Formula & Symmetry & System & Method & Result \\
\hline
SnCdRb$_{2}$Te$_{4}$ & #121 & - & HSE06 & lattice constant a 8.986 Å; lattice constant c 7.485 Å; density 5.013 g/cm³; mean distance to the nearest neighbour 3.028 Å; shortest distance between two atoms 2.769 Å \\
Zn$_{3}$Cu$_{2}$Hf$_{3}$ & #189 & Fe$_{\mathrm{Cu}}$ center, site fraction 1/6 & r2SCAN & lattice constant a 6.577 Å; lattice constant c 3.547 Å; mean distance from the doped site to its 9 nearest neighbours 2.587 Å; change in volume per atom -0.376 % \\
AuMn$_{4}$C$_{2}$As & #187 & Fe$_{\mathrm{Mn}}$ center (site 1 of 2), site fraction 1/16 & r2SCAN & lattice constant a 2.988 Å; lattice constant c 12.18 Å; mean distance from the doped site to its 3 nearest neighbours 2.019 Å; change in volume per atom -0.287 % \\
K3ScV2O8 & P-3m1 & Ba substituting for K (12-fold site), 16.7% Ba & r2SCAN & lattice constant a 5.732 Å; lattice constant c 7.391 Å; mean distance from the doped site to its 12 nearest neighbours 3.095 Å; change in volume per atom -1.202 % \\
Mg4PtSn & R-3m & In substituting for Mg (10-fold site), 2.08% In & r2SCAN & lattice constant a 4.609 Å; lattice constant c 22.49 Å; mean distance from the doped site to its 10 nearest neighbours 3.028 Å; change in volume per atom -0.004 % \\
CuScSe$_{2}$ & #156 & Cd$_{\mathrm{Cu}}$ center, site fraction 1/9 & r2SCAN & lattice constant a 3.923 Å; lattice constant c 6.409 Å; mean distance from the doped site to its 4 nearest neighbours 2.591 Å; change in volume per atom 2.142 % \\
HfCo$_{2}$CSi & #63 & - & r2SCAN & lattice constant a 3.415 Å; lattice constant b 10.53 Å; lattice constant c 6.538 Å \\
Sr2AlGeAs & P21/m & - & r2SCAN & lattice constant a 7.671 Å; lattice constant b 4.283 Å; lattice constant c 9.506 Å; density 3.896 g/cm³; mean distance to the nearest neighbour 2.665 Å; β of the conventional cell 107.3 ° \\